Q: What does PBEsol give for Fe$_3$Pt$_2$ intermetallic (No. 194) (remark: doubtful: the cell is unstable against strain in DFT)?
A: The c$_{11}$ is 124.7 GPa, the c$_{12}$ is 160.3 GPa, the c$_{13}$ is 164.4 GPa, the c$_{33}$ is 260.6 GPa and the c$_{44}$ is 20.78 GPa.

Q: What does PBEsol give for the indium tin selenide In$_4$SnSe$_4$ (No. 205)?
A: The lowest ω$_{opt}$(Γ) (< 0 if imaginary) is 33.29 cm⁻¹.